formula  space group  system  method  remark  result
gaseous Zr(NHtBu)(OMe)3  -  name: (tert-butylamido)trimethoxozirconium  G0W0@ωB97X-D3(BJ)//ωB97X-D3(BJ)  not checked against measurements  binding energy of occupied level 13 (counted from the highest, with levels of like energy grouped) 15.2 eV; binding energy of occupied level 14 (counted from the highest, with levels of like energy grouped) 15.4 eV; binding energy of occupied level 15 (counted from the highest, with levels of like energy grouped) 15.8 eV; binding energy of occupied level 16 (counted from the highest, with levels of like energy grouped) 18.0 eV; binding energy of occupied level 17 (counted from the highest, with levels of like energy grouped) 21.6 eV; binding energy of occupied level 18 (counted from the highest, with levels of like energy grouped) 22.2 eV
tetragonal HfSiO4  I41/amd  boron on the silicon site paired with lanthanum on the hafnium site, in its lowest form at each charge  r²SCAN  the supercell may bias an open shell's anisotropy; not checked against measurements  slope of the formation energy with tensile biaxial strain in the (001) plane (charge -1, Fermi level at the valence band top) -195 meV/%; slope of the formation energy with tensile strain under uniaxial stress along [100] (charge -1, Fermi level at the valence band top, minimum over orientations) -99 meV/%; slope of the formation energy with tensile strain under uniaxial stress along [100] (charge -1, Fermi level at the valence band top, maximum over orientations) -86 meV/%
reaction SiF3-OSn(OH)3 + OH⁻ (aqueous Si–O cleavage, Sn silicate cluster model)  -  3 further explicit waters, etchant at 1 mol/L, associative path  ωB97M-V/SMD//B3LYP-D4  this method missed its lab check; the metal has fewer neighbors than in many solids, so may react far more easily than its film; the metal may hold too few waters; forms with a further bridge, which can be much lower, were left out  Gibbs energy barrier at 25 °C (largest rise from the reactants or any minimum reached first) 30.5 kJ/mol; log10 of the Eyring rate per bond in s⁻¹ (25 °C, 1 mol/L of etchant) 7.4
bare Pt(111)  -  C atom (in C2H5Al; bonded to 2 H, C and Al) of reacted AlEt3 (split into C2H5Al (on Pt) and 2 × C2H5 (on Pt)), coverage 0.94 per nm²  r2SCAN ΔSCF on r2SCAN+rVV10 geometries  not checked against measurements; other products may be lower  core-level C 1s binding-energy shift (relative to C bonded to 2 H, C and Al in gaseous AlEt3, after adding the adsorbate-free surface's work function) -0.25 eV; initial-state part of the C 1s shift (relative to C bonded to 2 H, C and Al in gaseous AlEt3, after adding the adsorbate-free surface's work function) 1.68 eV; final-state (screening) part of the C 1s shift (relative to C bonded to 2 H, C and Al in gaseous AlEt3, after adding the adsorbate-free surface's work function) -1.93 eV
α-cristobalite SiO2(101) with 4.9 single silanols per nm²  -  band of the O-H stretch of hydrogen-bonded OH bonded to Si (the higher in wavenumber of 2 such; one mode per cell) at the reacting site before the step Zr-O-H* + HfCl4 → Zr-O-HfCl3* + HCl (earlier: ZrCl4 binds at O-H and loses Cl as HCl, then H2O replaces the grafted group's Cl with OH, releasing HCl (three times)), 1.6 nm² cell  rev-vdW-DF2  -  mean length of the stretching bonds 0.994 Å
amorphous oxide of Ga and Zn in the atomic ratio 1:1  -  O atom (neighbours Ga at 1.81 Å (which has 4 O), Ga at 1.84 Å (4 O), Zn at 2.11 Å (4 O); 3.52 Å from the defect) at an O vacancy (charge +2; the missing O was bonded to 2 Ga and 1 Zn; nearest metals Zn at 2.5 Å, Ga at 2.9 Å, Ga at 2.9 Å, Zn at 2.9 Å and Ga at 3.1 Å)  LAK ΔSCF on r2SCAN geometries  not checked against measurements; a learned potential made the glass; includes a lasting rearrangement of the glass; without the cell's charged background, about 0.2 eV higher per unit of positive charge  core-level O 1s binding-energy shift (relative to its element's mean in the defect-free film) -0.42 eV
CHOH on CO-precovered Mo(110) (10.7 CO/nm²)  -  1.12 nm² cell  rev-vdW-DF2  -  shortest bond from adsorbate C to surface Mo 2.18 Å; shortest bond from adsorbate O to surface Mo 2.22 Å; C-H bond length within the adsorbate 1.12 Å; C-O bond length within the adsorbate 1.41 Å; O-H bond length within the adsorbate 1.02 Å
Ge(111), with one Br on each top Ge atom  -  etch step (*Ge)3GeBr + HF(g) → (*Ge)3GeF + HBr(g) (HF replacing Br), 1.25 nm² cell  ωB97M-V//r2SCAN+rVV10  not checked against measurements  adsorption energy before reaction (negative if bound) -0.18 eV; reaction energy (from the separated reactants to the separated products) 0.57 eV; reaction energy (from the separated reactants to the adsorbed products, before desorption) 0.30 eV; desorption energy of the gaseous product 0.27 eV
the reaction RuO(chd)* → RuO* + chd* on Ru(0001)  -  chd: 1,3-cyclohexadiene  optB88-vdW//rev-vdW-DF2  the same calculation in rev-vdW-DF2 missed its lab check; an adsorbate's ring lies on the surface, and has nearly left its metal; the barrier may be too low, as DFT didn't follow the whole path  activation barrier from the adsorbed reactant 0.91 eV
amorphous oxide of In and Zn in the atomic ratio 1:5  -  O atom (bonded to 2 In and 2 Zn; 3.07 Å from the defect) at an O vacancy (charge 0; the missing O was bonded to 4 Zn; nearest metals Zn at 1.7 Å, Zn at 1.7 Å, Zn at 1.8 Å, Zn at 2.4 Å and Zn at 3.2 Å)  r²SCAN  not checked against measurements; a learned potential made the glass; with the core hole its sign may differ  initial-state O 1s binding-energy shift (relative to its element's mean in the defect-free film) 0.23 eV; initial-state O 1s binding-energy shift (relative to the same atom without the defect) 0.05 eV
a 3-atom Rh cluster on bare IrO2(110)  -  lowest flat-lying form  r2SCAN+rVV10  may include a change of the surface itself; the thin slab distorts  shortest Rh-Rh distance within the cluster 2.48 Å; shortest distance to a surface O atom 2.00 Å; net Bader charge on the cluster 1.20 e; net Hirshfeld spin moment on the cluster 3.5 μB; adhesion energy against the free cluster frozen in this shape (positive if bound) 7.99 eV
zinc-blende GeSi  -  scandium on the silicon site, in the growth that favours it most, with chemical potentials relative to the elements of -1.79 eV for Sc and 0 eV for Si  r2SCAN with HSE06 band edges  not checked against measurements  formation energy with Fermi level at valence band top (charge -2) 5.22 eV
cyclo[CH(SiCl3)CHCHCHCH](ad) → C5H5(ad) + SiCl3(ad) reaction on the Si termination of HfSi(210) (unit cell with b < c < a)  -  -  RPBE//rev-vdW-DF2  -  energy of the transition state relative to the gas-phase reactant 0.88 eV
tetragonal NbAl3  I4/mmm  D022 structure, in biaxial tension in (100), equal strains in the plane, free along its normal  r²SCAN  past the first instability in r2SCAN  distance between the Nb-Al neighbours that the load stretches most (at 10% biaxial strain) 3.208 Å; distance between the Nb-Al neighbours that the load stretches most (at 11% biaxial strain) 3.245 Å; distance between the Nb-Al neighbours that the load stretches most (at 12% biaxial strain) 3.279 Å; distance between the Nb-Al neighbours that the load stretches most (at 14% biaxial strain) 3.307 Å
AlN, layered hexagonal, buckling suppressed by constraint, cation-site dopants Zn (8.33%) and Ti (8.33%)  -  clamped to the wurtzite phase's (0001) plane at -2% biaxial strain, one quasi-random Al40Zn4Ti4N48 cell  HSE06 on r2SCAN+rVV10 geometries  not checked against measurements  highest filled level relative to the wurtzite film's (aligned at the anions) 1.07 eV; lowest empty level relative to the wurtzite film's (aligned at the anions) 0.46 eV
Al-doped, O-deficient tetragonal ZrO2 (P42/nmc) with Al on 12.5% of cation sites and compensating vacancies on 3.12% of O sites  -  clamped to the polar phase's (111) plane at +2% biaxial strain, in its own lowest orientation, one quasi-random Zr28Al4O62 cell  r2SCAN+rVV10  the tetragonal cell is distorted, and is tetragonal only on average  effective coordination number of Al 4.4; mean bond length of Al 1.838 Å; effective coordination number of Zr 6.3; mean bond length of Zr 2.144 Å; effective coordination number of O 3.0; mean bond length of O 2.090 Å